Computed values

[strained cells' levels (r²SCAN, without spin-orbit coupling)] ZnBe2Te3 [Cc]: holes' deformation potential = 2.2 eV
[hybrid DFT (HSE06)] GaSbO3 [Pcca, no. 54]: computed band gap = 2.7 eV